DFT results

Formula  Symmetry  System  Functional  Result
Ti<sub>4</sub>GaC<sub>2</sub>Sb  P-6m2, hexagonal  recoil-free γ-ray resonance absorption by antimony-121  DFT (r2SCAN)  Sb isomer shift relative to InSb -0.19 mm/s; electric quadrupole interaction parameter eQV_zz for antimony 11.69 mm/s; zz component of the Sb electric-field-gradient tensor in its principal axis system -26.7 ×10²¹ V/m²; η<sub>Q</sub>(Sb) 0.00
Y<sub>2</sub>CaSrSe<sub>4</sub>  P2/m  -  r2SCAN+rVV10  second-order elastic constant C<sub>11</sub> 119 GPa; second-order elastic constant C<sub>12</sub> 32.5 GPa; second-order elastic constant C<sub>13</sub> 47.6 GPa; second-order elastic constant C<sub>22</sub> 120 GPa; second-order elastic constant C<sub>23</sub> 48.2 GPa; second-order elastic constant C<sub>33</sub> 105 GPa
Ba<sub>8</sub>RhPd<sub>2</sub>  C2/m, monoclinic  -  r2SCAN+rVV10  average volume of barium atoms by Bader partitioning 49.6 Å3; average volume of rhodium atoms by Bader partitioning 40.6 Å3; average volume of palladium atoms by Bader partitioning 41.8 Å3
Y<sub>3</sub>Pd<sub>4</sub>Sn  Pm, monoclinic  -  DFT (r2SCAN)  optical dielectric constant (real part, 633 nm) -3.9; ε<sub>2</sub> at 633 nm 16
Sc<sub>2</sub>Ni<sub>6</sub>Al  P-3m1, trigonal  -  DFT (r2SCAN)  spectral extent of optical hyperbolicity 0.00 eV; average imaginary part of the interband relative permittivity (800–2500 nm) 42
Mn<sub>2</sub>AlCr<sub>3</sub>S<sub>8</sub>  R-3m, rhombohedral  -  r2SCAN shifted to the HSE06 gap  refractive index perpendicular to the c axis at 589 nm 2.93; real part of the refractive index for E ∥ c at 589 nm 2.92
CrCoAs2  P-3m1  -  DFT (r2SCAN)  plasma frequency 4.68 eV; Fermi velocity v<sub>F</sub> (rms) 5.71 ×10⁵ m/s; ρ<sub>0λ</sub> product 13.4 ×10⁻¹⁶ Ω m²; minimum plasma frequency 4.11 eV; maximum plasma energy ħω_p 4.95 eV; ρ<sub>0λ</sub> along the best axis 11.8 ×10⁻¹⁶ Ω m²
ZrRh5Al4  P4/mmm  -  DFT (r2SCAN)  second-order elastic constant C<sub>11</sub> 353 GPa; second-order elastic constant C<sub>12</sub> 121 GPa; second-order elastic constant C<sub>13</sub> 136 GPa; second-order elastic constant C<sub>33</sub> 365 GPa; second-order elastic constant C<sub>44</sub> 98.8 GPa; second-order elastic constant C<sub>66</sub> 97.1 GPa
Sc<sub>2</sub>Fe<sub>2</sub>B<sub>2</sub>C  C2/m, monoclinic  -  DFT (r2SCAN)  C 2p electron count per atom (filled states) 3.3; E<sub>F</sub>-referenced center of mass of the occupied C 2p partial DOS -4.21 eV
EuAl<sub>2</sub>Te<sub>4</sub>  P4/nbm, tetragonal  recoil-free γ-ray resonance absorption by europium-151  r2SCAN+rVV10  Eu isomer shift relative to EuF<sub>3</sub> -14.0 mm/s; electric quadrupole interaction parameter eQV_zz for europium 5.13 mm/s; zz component of the Eu electric-field-gradient tensor in its principal axis system 4.08 ×10²¹ V/m²; η<sub>Q</sub>(Eu) 0.00
Ra<sub>2</sub>CaPuO<sub>6</sub>  C2/m, monoclinic  -  DFT (r2SCAN)  hull distance 0.0 meV atom⁻¹; cohesive energy 5.59 eV atom⁻¹; ρ 8.29 g/cc; formation energy per atom including spin-orbit coupling -3.116 eV atom⁻¹
MgAgSn<sub>2</sub>  P4/mmm, tetragonal  -  DFT (r2SCAN)  bare conduction-electron plasma energy E<sub>p</sub> 8.30 eV; minimum Drude plasma frequency over polarization directions 7.47 eV; ħω of the lowest plasmon 12.73 eV; plasmonic figure of merit −ε′/ε″ at 633 nm 0.70; solar absorptance α<sub>s</sub> (opaque) 20 %; daylight transmission at 10 nm thickness 19 %